DFT results

formula & system & method & remark & result \\
\hline
amorphous 1:3:2 indium-gallium-zinc oxide & O atom (bonded to 1 In, 2 Ga and 1 Zn; to 1 In, 1 Ga and 1 Zn without the defect; 2.65 Å from the defect) at interstitial H (charge -1; as H on metal; nearest metals Zn at 1.7 Å, Zn at 1.7 Å, Ga at 2.6 Å, Ga at 3.0 Å and Zn at 3.6 Å) & LAK on r2SCAN geometries & such values missed their lab check; a learned potential made the glass; usually not the lowest form at this charge & ¹⁷O NMR quadrupolar coupling parameter C_Q 2.22 MHz \\
indium zinc oxide (amorphous, 2 In per 1 Zn) & O atom (bonded to 2 In and 2 Zn; 2.84 Å from the defect) at interstitial H (charge -1; as H on metal; nearest metals In at 1.9 Å, In at 2.0 Å, In at 2.2 Å, In at 3.0 Å and Zn at 3.3 Å) & LAK on r2SCAN geometries & such values missed their lab check; a learned potential made the glass; usually not the lowest form at this charge; includes a lasting rearrangement of the glass & ¹⁷O NMR quadrupolar coupling parameter C_Q 1.84 MHz \\
amorphous 2:3:1 indium-gallium-zinc oxide & O atom (bonded to 3 Ga at 1.85 to 2.00 Å), defect-free, quenched sample 6 & r2SCAN & such values missed their lab check; a learned potential made the glass & ¹⁷O NMR quadrupolar coupling parameter C_Q 5.88 MHz; η (EFG) 0.17 \\
amorphous 3:2:1 indium-gallium-zinc oxide & O atom (bonded to 2 In and 2 Zn; 3.32 Å from the defect) at interstitial H (charge -1; as H on metal; nearest metals In at 1.8 Å, In at 1.9 Å, Zn at 3.0 Å, In at 3.2 Å and Ga at 3.2 Å) & HSE06 on r2SCAN geometries & such values missed their lab check; a learned potential made the glass; usually not the lowest form at this charge; includes a lasting rearrangement of the glass & ¹⁷O NMR quadrupolar coupling parameter C_Q -2.72 MHz \\
amorphous-phase Ga$_{2}$O$_{3}$ & O atom (bonded to 3 Ga; 3.97 Å from the defect) at interstitial H (charge -1; as a hydroxyl; nearest metals Ga at 2.4 Å, Ga at 2.5 Å, Ga at 2.8 Å, Ga at 3.0 Å and Ga at 3.0 Å) & HSE06 on r2SCAN geometries & such values missed their lab check; a learned potential made the glass; metals trap two of the electrons; includes a lasting rearrangement of the glass & ¹⁷O NMR quadrupolar coupling parameter C_Q 6.16 MHz \\
gallium zinc oxide (amorphous, 1 Ga per 1 Zn) & O atom (bonded to 1 Ga and 2 Zn; 2.83 Å from the defect) at an O vacancy holding one H (charge +1; as H on metal; the missing O was bonded to 3 Ga; nearest metals Ga at 1.9 Å, Ga at 2.4 Å, Ga at 2.8 Å, Zn at 2.9 Å and Zn at 3.4 Å) & LAK on r2SCAN geometries & such values missed their lab check; a learned potential made the glass & ¹⁷O NMR quadrupolar coupling parameter C_Q 4.43 MHz \\
indium gallium oxide (amorphous, 1 In per 2 Ga) & O atom (bonded to 1 In and 2 Ga; 3.44 Å from the defect) at an O vacancy (charge 0; the missing O was bonded to 1 In and 2 Ga; nearest metals Ga at 1.2 Å, In at 2.2 Å, Ga at 2.6 Å, Ga at 2.8 Å and Ga at 3.5 Å) & HSE06 on r2SCAN geometries & such values missed their lab check; a learned potential made the glass & ¹⁷O NMR quadrupolar coupling parameter C_Q 5.25 MHz \\
indium gallium oxide (amorphous, 2 In per 1 Ga) & O atom (bonded to 3 In and 1 Ga; 2.71 Å from the defect) at interstitial H (charge -1; as H on metal; nearest metals Ga at 1.7 Å, In at 2.2 Å, In at 2.8 Å, Ga at 2.9 Å and Ga at 3.1 Å) & r2SCAN & such values missed their lab check; a learned potential made the glass; the structure isn't a minimum in HSE06; usually not the lowest form at this charge & ¹⁷O NMR quadrupolar coupling parameter C_Q -3.19 MHz; η (EFG) 0.67 \\
amorphous In-Zn oxide (In:Zn = 5:1) & O atom (bonded to 3 In; 3.79 Å from the defect) at an O vacancy holding one H (charge -1; as H on metal; the missing O was bonded to 3 In; nearest metals In at 1.7 Å, In at 1.9 Å, In at 2.3 Å, Zn at 3.0 Å and In at 3.8 Å) & LAK on r2SCAN geometries & such values missed their lab check; a learned potential made the glass; it may ionize in a larger cell; metals trap two of the electrons, and in HSE06 such forms are almost never as stable as charge +1 & ¹⁷O NMR quadrupolar coupling parameter C_Q 4.05 MHz \\
indium gallium oxide (amorphous, 3 In per 1 Ga) & O atom (bonded to 3 In; 1.94 Å from the defect) at interstitial H (charge +1; as a hydroxyl; nearest metals Ga at 2.5 Å, In at 2.6 Å, In at 2.9 Å, In at 3.0 Å and In at 3.1 Å) & LAK on r2SCAN geometries & such values missed their lab check; a learned potential made the glass & ¹⁷O NMR quadrupolar coupling parameter C_Q 3.29 MHz \\
amorphous 3:1:2 indium-gallium-zinc oxide & O atom (bonded to 2 In and 2 Zn; 2.68 Å from the defect) at an O vacancy with one H 3.3 Å away (charge -1; as H on metal; the missing O was bonded to 3 In and 1 Zn; the metals nearest to the vacant site are In at 1.7 Å, In at 2.1 Å, In at 2.5 Å, In at 2.7 Å and Zn at 3.7 Å) & HSE06 on r2SCAN geometries & such values missed their lab check; a learned potential made the glass; it may ionize in a larger cell; metals trap two of the electrons, and in HSE06 such forms are almost never as stable as charge +1 & ¹⁷O NMR quadrupolar coupling parameter C_Q -3.35 MHz \\
amorphous 1:4:1 indium-gallium-zinc oxide & O atom (bonded to 1 In, 1 Ga and 1 Zn; 1.52 Å from the defect) at interstitial H (charge +1; as a hydroxyl; nearest metals Ga at 2.3 Å, In at 2.5 Å, In at 2.5 Å, Ga at 2.6 Å and Ga at 2.8 Å) & r2SCAN & such values missed their lab check; a learned potential made the glass & ¹⁷O NMR quadrupolar coupling parameter C_Q 3.39 MHz; η (EFG) 0.64 \\